1. rutile tin(IV) oxide (P4₂/mnm), Pd_Sn defect: hybrid DFT (HSE06) (remark: a charge may not be stable) lowest stable charge -1 e
2. complexation reaction [NbO(O₂)(OH)(H₂O)₃] + H₂O₂ ⇌ [Nb(O₂)₂(OH)(H₂O)₃] + H₂O in aqueous medium, ligand, in any protonation state: peroxide: ωB97M-V/C-PCM//B3LYP-D4 with no outer waters (remark: not checked against measurements, and ωB97M-V/SMD's mean absolute error on binding constants is 8.1 log units) log10 of the equilibrium constant at 25 °C 3.5
3. isolated Kr⁰–Tl⁰ atom pair, lowest state found, E(AB) − E(A) − E(B): scalar-relativistic ωB97M-V (remark: not checked against measurements) interaction energy (0.35 Å apart) 9957.1 eV, interaction energy (0.4 Å apart) 6880.6 eV, interaction energy (0.45 Å apart) 4850.0 eV, interaction energy (0.5 Å apart) 3454.3 eV, interaction energy (0.6 Å apart) 1869.2 eV, interaction energy (0.7 Å apart) 1095.9 eV
4. indium gallium zinc oxide (P2/m), Se_O defect, Ga and Zn ordered in rows, charge +3, spin 1/2, on the O site with 1 Ga and 3 In at a mean 2.15 Å, about C1 symmetry, nucleus: O with 1 Zn at 2.00 Å, 2 In at 2.18 to 2.19 Å and 1 Se at 2.28 Å, 2.28 Å from the atom with the most spin: r²SCAN on HSE06 geometries (remark: this charge is never the stable one) quadrupole coupling eQVzz/h of ¹⁷O -4.37 MHz, net spin on the atom (in its Voronoi cell) 0.315 electrons
5. TS(MoO₂Br₂ + HCHO → Mo(HCOO)(OH)Br₂, gas-phase addition), S = 0 pathway, step 1 of 2: ωB97X-D3(BJ) magnitude of the imaginary frequency 427 cm-1, Mo-O distance (additional bond between the two reactants) 2.14 Å, Mo-O Mayer bond order (additional bond between the two reactants) 0.54, O-C distance (additional bond between the two reactants) 1.86 Å, O-C Mayer bond order (additional bond between the two reactants) 0.37, total Hirshfeld charge on the first reactant's atoms -0.04 e
6. amorphous indium gallium oxide with an atomic In:Ga ratio of 1:2, O atom (bonded to 1 In and 2 Ga; 3.32 Å from the defect) at interstitial H (charge -1; as a hydroxyl; nearest metals In at 2.6 Å, In at 2.8 Å, Ga at 2.9 Å, Ga at 3.0 Å and Ga at 3.4 Å): DFT (r2SCAN) (remark: such values missed their lab check; a learned potential made the glass; metals trap two of the electrons, and in HSE06 such forms are almost never as stable as charge +1) quadrupole coupling C_Q of ¹⁷O 5.43 MHz, field-gradient asymmetry η 0.46
7. 4H-carborundum, Feᵢ defect, 4H polytype, charge 0, spin 1, about C3v symmetry, nucleus: C with 4 Si at 1.88 to 1.89 Å, 4.63 Å from the atom with the most spin, mean of 3 alike: DD-PBE0 on HSE06 geometries isotropic ¹³C hyperfine coupling a 4.14 MHz, axial ¹³C hyperfine coupling b (A∥ = a + 2b) 0.80 MHz, net spin on the atom (in its Voronoi cell) 0.013 electrons
8. elementary step CH₃C(CH₂)(CH₃)NH₂* + O* → CH₃C(CH)(CH₃)NH₂* + OH* on Ru(0001): harmonic transition-state theory on rev-vdW-DF2 (remark: this method missed its lab check on barriers) log10 of the forward rate constant in s⁻¹ (200 °C, per site at unit coverages) -0.1, log10 of the forward rate constant in s⁻¹ (300 °C, per site at unit coverages) 2.3, log10 of the forward rate constant in s⁻¹ (400 °C, per site at unit coverages) 3.9, log10 of the backward rate constant in s⁻¹ (300 °C, per site at unit coverages) 4.8
9. amorphous multicomponent oxide with In, Ga and Zn cations in a mole ratio of 2:1:2, Zn atom (bonded to 4 O; 3.65 Å from the defect) at an O vacancy holding one H (charge +1; as H on metal; the missing O was bonded to 2 Ga and 1 Zn; nearest metals Ga at 1.8 Å, Zn at 2.1 Å, Ga at 2.3 Å, Zn at 2.9 Å and In at 3.2 Å): DFT (r2SCAN) (remark: such values missed their lab check; a learned potential made the glass; the sign means little, as η is near 1) quadrupole coupling C_Q of ⁶⁷Zn -13.8 MHz, field-gradient asymmetry η 0.99
10. gas-phase reaction Ag(dmap) → Ag + dmap, dmap: 1-dimethylamino-2-propoxo: a collision-limit estimate on r²SCAN-D4//PBE0-D3(BJ) (remark: not checked against measurements) log10 of an upper bound on the high-pressure rate constant in s⁻¹ (200 °C) -3.6, log10 of an upper bound on the high-pressure rate constant in s⁻¹ (300 °C) 0.0, log10 of an upper bound on the high-pressure rate constant in s⁻¹ (400 °C) 2.5
11. gas-phase reaction WF6 + SiH3NHSiH3 → W(N(SiH3)2)F5 + HF, second reactant: a molecular model of an imide bridge; surface modeled: silicon nitride: PW6B95-D3(BJ)//ωB97X-D3(BJ) (remark: not checked against measurements) reaction enthalpy at 298 K 36.0 kJ/mol
12. isolated Be⁰–N⁰ atom pair, lowest electronic state found, head-on collision, vs. center-of-mass energy: scalar-relativistic LDA (remark: not checked against measurements) distance of closest approach (at 1 eV) 1.079 Å, distance of closest approach (at 3 eV) 1.019 Å, distance of closest approach (at 10 eV) 0.896 Å, distance of closest approach (at 30 eV) 0.721 Å, distance of closest approach (at 100 eV) 0.4693 Å, distance of closest approach (at 300 eV) 0.3038 Å
13. gas-phase dissociative electron attachment e⁻ + SnH3(iPr) → SnH3 + iPr⁻: ωB97M-V//ωB97X-D3(BJ) (remark: not checked against measurements) thermochemical threshold energy at 0 K 2.85 eV
14. O₂-for-S substitution in a free-standing octahedral (1T) ZrS₂ monolayer: rev-vdW-DF2 (remark: the same atoms are lower as another defect; such values missed their lab check) transition level above valence band (0/-2) 1.59 eV, transition level below conduction band (0/-2) -0.45 eV, transition level relative to the vacuum level (0/-2) -5.00 eV, transition level above valence band (+2/0) -0.45 eV, transition level below conduction band (+2/0) 1.59 eV, transition level relative to the vacuum level (+2/0) -7.04 eV
15. the aqueous cleavage of the Si-N bond of Si(OH)2-NH in the ring Si(OH)2NH(SiH2NH)3 (a cluster model of silicon nitride) by HF2⁻, 3 further explicit waters, etchant at 1 mol/L, associative path: ωB97M-V/SMD//B3LYP-D4 (remark: this method missed its lab check; the change with temperature is unreliable; ωB97M-V's Si-N barriers are far below those from measured etch rates) Gibbs energy barrier at 80 °C (largest rise from the reactants or any minimum reached first) 67.0 kJ/mol, log10 of the Eyring rate per bond in s⁻¹ (80 °C, 1 mol/L of etchant) 3.0
16. 2H-tungsten(IV) sulfide, In_W defect: DD-RSH-CAM distance from the In atom to its nearest neighbour, S (charge 0) 2.55 Å, displacement of the In atom from the lattice site (charge 0) 0.05 Å, distance from the In atom to its nearest neighbour, S (charge -1) 2.53 Å, displacement of the In atom from the lattice site (charge -1) 0.05 Å
17. 2H-phase WSe₂ (P63/mmc) with 4.17% Nb-for-W substitution (dopant concentration 6.7×10²⁰ cm⁻³), bulk layered material, ordered neutral dopants, lattice constants fixed at pristine r2SCAN+rVV10 values, SOC neglected: TASK on r²SCAN+rVV10 geometries (remark: not checked against measurements; the sampled k-points may miss some valleys) Fermi level below the valence band edge (undoped host with as many holes in jellium) 0.300 eV
18. W(110) (clean surface), reaction MoCp2H2 → MoH(C5H5)2* + H* (MoCp2H2 = bis(cyclopentadienyl)dihydridomolybdenum) at a full inhibitor layer of bis(dimethylamino)dimethylsilane (bound by SiMe2(NMe2)2 → SiC4H12N* + C2H6N*; 1.3 per nm²), simulation cell cross-section 1.48 nm²: r²SCAN+rVV10 (remark: not checked against measurements; the inhibitors move aside, over an unknown barrier; the top may be a constrained point on the way into the layer) transition-state energy (relative to the separated reactants) 1.37 eV, shift of the transition-state energy by the inhibitor (inhibited less uninhibited surface, each at its best site) 6.43 eV
19. the gas-phase dissociative electron attachment e⁻ + RuOBr3 → RuBr3⁻ + O: B2GP-PLYP-D3(BJ)//ωB97X-D3(BJ) (remark: not checked against measurements) thermochemical threshold energy at 0 K 1.09 eV
20. decomposition of chemisorbed or physisorbed CH₃CNCH₂ to surface-bound CH₃CNCH and H on Al/Ir-terminated IrAl(110): r²SCAN+rVV10//rev-vdW-DF2 (remark: not checked against measurements) reaction energy (each species adsorbed separately) -0.54 eV
21. the aqueous cleavage of the Si-O bond of Si(OH)-O at a corner of the prism Si6O9, on the edge between its two triangles, whose other corners bear H (a cluster model of SiO2) by water (helped by H3PO4), 3 further explicit waters, etchant at 1 mol/L, associative path: B3LYP-D4/C-PCM (remark: this method missed its lab check) Gibbs energy rise at 25 °C (between the two points that set ωB97M-V's barrier) 88.6 kJ/mol
22. bare Al(111), Cl atom (in Cl2MoO2; bonded to Mo, and to Al of the surface) of reacted MoO2Cl2 (split into ClMo (on Al), 2 × O (on Al) and Cl (on Al)), coverage 0.91 per nm²: PBEsol ΔSCF on r²SCAN+rVV10 geometries (remark: its lab check passed, but had no case like this; other products may be lower) core-level Cl 2p3/2 binding energy (from the Fermi level, calibrated to one measured line) 198.88 eV
23. Br(ads) on Mo(321): detailed balance with unit sticking on optB88-vdW//rev-vdW-DF2 (remark: the same calculation in rev-vdW-DF2 missed its lab check on binding energies) log10 of the desorption rate constant in s⁻¹ (200 °C) -30.6, log10 of the desorption rate constant in s⁻¹ (300 °C) -22.8, log10 of the desorption rate constant in s⁻¹ (400 °C) -17.3
24. O-adsorbed monolayer MoS₂ at a coverage of 11.5 O nm⁻², 1.40 nm^2 surface supercell: r²SCAN+rVV10 (remark: a rebuilt layer, which a real surface needn't reach) number of broken back bonds in the cell 15